Computed values

Calculations on K3Al12O4N10 in P-42m, #111 with r2SCAN+rVV10 yield a ΔH_f of -1.8 eV atom⁻¹.
With DFT-r2SCAN, we obtain for ScRhO3 in R-3, #148 a net magnetization of 0.0 μ_B/atom.
Calculations on a neutral N vacancy in Mo24N13 in Pm (N-rich) with DFT-r2SCAN yield a ΔE_f of 0.3 eV.
Calculations on Cd3ZnTe4 in I-42m with HSE06 with spin-orbit coupling yield a theoretical E_g of 1.4 eV.
With HSEsol, we obtain for rock-salt CdS in Fm-3m, #225 a ΔH_f of -0.7 eV atom⁻¹. As measured, CdS (α, wurtzite, P63mc) has a formation enthalpy of -34.5 kcal/mol (298 K).
Calculations on AgMgGe22O47 in Pm with DFT-r2SCAN yield a ρ_calc of 6.05 g/cm³, a signed distance to the hull of all other phases (positive above) of 54 meV per atom and a cohesive energy (E_coh) of 4.88 eV atom⁻¹.
Calculations on KHf2Ti2N5 in C2/m, #12 with DFT-PBEsol yield a volume of 11 A^3/atom.
With DFT-r2SCAN, we obtain for VNiSi in Pnma a ΔH_f of -0.6 eV atom⁻¹.